Q: What does r2SCAN with HSE06 band edges + a polaron self-interaction correction give for Be on Si's site in ZrSiO4 (I41/amd) (in the growth that favours it most, with chemical potentials relative to the elements of -4.85 eV for Be and -7.11 eV for Si) (remark: not checked against measurements)?
A: The defect formation energy at the valence band maximum (q = -1) is 5.15 eV.

Q: What does HSE06 give for an interstitial Ta atom in 2H-MoTe₂ (P6₃/mmc, hexagonal) (Δμ_i = 0 for all elements, relative to the elemental phases) (remark: a lower state may be missing; a hybrid suits this metal reservoir poorly; not checked against measurements)?
A: The defect formation energy at the valence band maximum (q = -1) is 2.08 eV.

Task: estimate the r2SCAN with HSE06 band edges result for Be on Hf's site in HfZrO4 (P21) (an ordered alloy, in the growth that favours it most, with chemical potentials relative to the elements of -4.85 eV for Be and -9.21 eV for Hf) (remark: not checked against measurements).
Answer: defect formation energy at the valence band maximum (q = 0) 4.06 eV, defect formation energy at the valence band maximum (q = -2) 7.02 eV and formation energy with the Fermi level at midgap 1.31 eV

Task: estimate the r2SCAN with HSE06 band edges result for As on the O site in ferroelectric SrBi₂Ta₂O₉ (8b site, 1-fold coordinated by Ta, average neighbour distance 1.89 Å, at the chemical potentials giving the lowest formation energy, μ_As = -0.01 eV and μ_O = -2.22 eV referenced to the elements) (remark: not checked against measurements).
Answer: defect formation energy at the valence band maximum (q = +6) -11.96 eV, defect formation energy at the valence band maximum (q = +5) -10.07 eV, defect formation energy at the valence band maximum (q = +3) -4.77 eV, defect formation energy at the valence band maximum (q = +1) 1.20 eV, defect formation energy at the valence band maximum (q = 0) 3.82 eV and defect formation energy at the valence band maximum (q = -1) 6.07 eV

Q: What does r2SCAN with HSE06 band edges give for Na on the Al site in ordered Ga₀.₇₅Al₀.₂₅P (P4̄3m, cubic) (ordered alloy, under the most favorable growth conditions for the defect, Δμ_Na = -0.71 eV and Δμ_Al = -1.18 eV relative to the elemental phases) (remark: an unsure finite-size correction; not checked against measurements)?
A: The defect formation energy at the valence band maximum (q = +4) is 3.26 eV.

Task: estimate the r2SCAN+rVV10 with HSE06 band edges result for Al on the Pb site in galena (PbS) (Fm3̄m, cubic) (at the chemical-potential limit giving the lowest formation energy, Δμ(Al) = -1.29 eV, Δμ(Pb) = 0 eV (elemental references)) (remark: not checked against measurements).
Answer: defect formation energy at the valence band maximum (q = +1) 0.28 eV and formation energy with the Fermi level at midgap 0.68 eV

Q: What does r2SCAN+rVV10 with HSE06 band edges give for Sn on the Zn site in ordered Mg₀.₅Zn₀.₅Se (P4̄m2, tetragonal) (ordered alloy, under the most favorable growth conditions for the defect, Δμ_Sn = 0 eV and Δμ_Zn = -0.7 eV relative to the elemental phases) (remark: not checked against measurements)?
A: The defect formation energy at the valence band maximum (q = +2) is -1.56 eV, the defect formation energy at the valence band maximum (q = +1) is -0.37 eV, the defect formation energy at the valence band maximum (q = 0) is 1.23 eV, the defect formation energy at the valence band maximum (q = -1) is 4.54 eV, the defect formation energy at the valence band maximum (q = -2) is 8.11 eV and the formation energy with the Fermi level at midgap is 1.10 eV.

Q: What does r2SCAN+rVV10 with HSE06 band edges give for Bi on Se's site in cristobalite-like GeSe2 (I-42d) (in the growth that favours it most, with chemical potentials relative to the elements of -0.46 eV for Bi and -0.42 eV for Se) (remark: not converged with the cell's size; not checked against measurements)?
A: The defect formation energy at the valence band maximum (q = +2) is 0.79 eV, the defect formation energy at the valence band maximum (q = +1) is 0.25 eV, the defect formation energy at the valence band maximum (q = 0) is 1.29 eV, the defect formation energy at the valence band maximum (q = -1) is 2.94 eV and the formation energy with the Fermi level at midgap is 1.29 eV.

Task: estimate the r2SCAN with HSE06 band edges result for interstitial P in PbZrO3 (Pbam) (in the growth that favours it most, with chemical potentials relative to the elements of -3.52 eV for P) (remark: a lower state may be missing; not checked against measurements).
Answer: defect formation energy at the valence band maximum (q = -2) 13.15 eV and defect formation energy at the valence band maximum (q = -3) 15.03 eV

Task: estimate the r2SCAN with HSE06 band edges result for Ce on the Ga site in CuAu-ordered Ga₀.₅Al₀.₅As (ordered alloy, under the most favorable growth conditions for the defect, Δμ_Ce = -3.54 eV and Δμ_Ga = -0.9 eV relative to the elemental phases) (remark: the defect may not keep this charge in a larger cell; not checked against measurements).
Answer: defect formation energy at the valence band maximum (q = -1) 5.02 eV

Task: estimate the r2SCAN with HSE06 band edges result for Ga on Al's site in rhombohedral LaAlO3 (R-3c) (in the growth that favours it most, with chemical potentials relative to the elements of 0 eV for Ga and -3.25 eV for Al) (remark: not checked against measurements).
Answer: defect formation energy at the valence band maximum (q = 0) 0.12 eV and formation energy with the Fermi level at midgap 0.12 eV

Task: estimate the HSE06 result for an interstitial Zn atom in A-type La₂O₃ (Δμ_i = 0 for all elements, relative to the elemental phases) (remark: a lower state may be missing; not checked against measurements).
Answer: defect formation energy at the valence band maximum (q = -1) 8.88 eV